First-principles data

[r2SCAN] quartz (silica) (space group P3221), substitutional Se on the O site, net spin 1 μB at charge -1 and 0 μB at charge -2, in a metastable form at charge -2 (remark: one charge is never the lowest (negative U); it has rearranged away from the named sites; one vibration describes it poorly; one charge would lose its carrier to a band; such values missed their lab check): Huang–Rhys factor S for relaxation in charge state -1 from the geometry of charge state -2 = 160, 1D effective phonon energy ħΩ, charge -1, -1/-2 CCD = 18 meV, 1D effective phonon energy ħΩ, charge -2, -1/-2 CCD = 20 meV, full width at half maximum of the emission band at 0 K for hole capture at charge -2 = 0.51 eV
[r2SCAN] β-silicon nitride, substitutional Pt on the Si site, net spin 0 μB at charge -2 and 1 μB at charge -3 (remark: the spin is unsure; one vibration describes it poorly; such values missed their lab check): Huang–Rhys factor S for relaxation in charge state -2 from the geometry of charge state -3 = 35, 1D effective phonon energy ħΩ, charge -2, -2/-3 CCD = 27 meV, Huang–Rhys factor S for relaxation in charge state -3 from the geometry of charge state -2 = 28, 1D effective phonon energy ħΩ, charge -3, -2/-3 CCD = 38 meV, PL FWHM (0 K, electron capture, initial charge -2) = 0.43 eV, full width at half maximum of the emission band at 0 K for hole capture at charge -3 = 0.43 eV
[DD-r2SCAN] monoclinic HfO2 (space group P21/c), C on O's site, on the O site with 4 Hf neighbours at a mean 2.20 Å, net spin 0 μB at charge 0 and 1 μB at charge -1 (remark: one charge is never the lowest (negative U); a lower electronic state was found; one vibration describes it poorly; from an extrapolated curve; such values missed their lab check): Huang–Rhys factor S for relaxation in charge state -1 from the geometry of charge state 0 = 110
[r2SCAN] wurtzite gallium nitride (space group P63mc), substitutional Sb on the Ga site, net spin 1 μB at charge +1 and 0 μB at charge 0 (remark: one vibration describes it poorly; such values missed their lab check): Huang–Rhys factor S for relaxation in charge state +1 from the geometry of charge state 0 = 36, 1D effective phonon energy ħΩ, charge +1, +1/0 CCD = 33 meV, 1D effective phonon energy ħΩ, charge 0, +1/0 CCD = 26 meV, full width at half maximum of the emission band at 0 K for hole capture at charge 0 = 0.46 eV
[HSE06] sapphire (alumina), Co interstitial, net spin 0 μB at charge -1 and 1 μB at charge -2 (remark: a lower electronic state was found; one vibration describes it poorly; such values missed their lab check): Huang–Rhys factor S for relaxation in charge state -1 from the geometry of charge state -2 = 83, 1D effective phonon energy ħΩ, charge -1, -1/-2 CCD = 36 meV, 1D effective phonon energy ħΩ, charge -2, -1/-2 CCD = 40 meV
[DD-r2SCAN] IGZO (InGaZnO4) (space group P2/m), complex formed by substitutional Sn on the Ga site and a H interstitial, with its cations ordered, net spin 1 μB at charge +1 and 0 μB at charge 0, in a metastable form at charge 0 (remark: one charge is never the lowest (negative U); the pair isn't bound at some charges; one vibration describes it poorly; such values missed their lab check): Huang–Rhys factor S for relaxation in charge state +1 from the geometry of charge state 0 = 61, 1D effective phonon energy ħΩ, charge +1, +1/0 CCD = 21 meV, 1D effective phonon energy ħΩ, charge 0, +1/0 CCD = 27 meV, full width at half maximum of the emission band at 0 K for hole capture at charge 0 = 0.42 eV
[DD-r2SCAN] monoclinic zirconia, substitutional S on the O site, on the O site with 3 Zr neighbours at a mean 2.09 Å, net spin 0 μB at charge +4 and 1 μB at charge +3 (remark: it has rearranged away from the named sites; one charge is never the lowest (negative U); a lower electronic state was found; one vibration describes it poorly; such values missed their lab check): Huang–Rhys factor S for relaxation in charge state +4 from the geometry of charge state +3 = 40, 1D effective phonon energy ħΩ, charge +4, +4/+3 CCD = 69 meV, Huang–Rhys factor S for relaxation in charge state +3 from the geometry of charge state +4 = 66, 1D effective phonon energy ħΩ, charge +3, +4/+3 CCD = 24 meV, PL FWHM (0 K, electron capture, initial charge +4) = 0.46 eV
[HSE06] 4H-silicon carbide, B interstitial, net spin 0 μB at charge +3 and 1 μB at charge +2, in a metastable form at charge +2 (remark: one vibration describes it poorly; from an extrapolated curve; such values missed their lab check): Huang–Rhys factor S for relaxation in charge state +2 from the geometry of charge state +3 = 25